{"formula": "CdSiP₂ chalcopyrite", "xc": "DFT-r2SCAN", "minimum silicon–phosphorus bond distance d_min [Å]": 2.26, "minimum cadmium–phosphorus bond distance d_min [Å]": 2.57}